We ran r²SCAN on cubic KRbTeZn [F-43m] (in the RbKHgTe lattice) and found that its hole mass (harmonic mean over directions) is 0.604 m_e, its shear modulus (Hill average) is 8.38 GPa, its Young's modulus (Hill average) is 20.99 GPa, its elastic constant C11 is 22.11 GPa and its elastic constant C12 is 10.14 GPa.